First-principles data

Task: estimate the r²SCAN+rVV10 result for hexanethiol adsorbed on amorphous HfO2 surface with an OH density of 6.7 nm⁻² (1.19 nm² of surface per supercell) (remark: one patch of a glass that a learned potential made).
Answer: closest S···Hf contact, S of the molecule to Hf of the surface 2.94 angstrom and net Bader charge on the adsorbed molecule 0.02 e